formula & space group & functional & result \\
\hline
Hg2FeF5 & I-4 & r²SCAN & density ρ 5.09 g/cm^3; energy relative to the most stable decomposition products 190 meV/atom; cohesive energy 3.05 eV/atom \\
TlMgVO$_4$ & P6$_3$ & r²SCAN & V/N 17.3 Å3/atom \\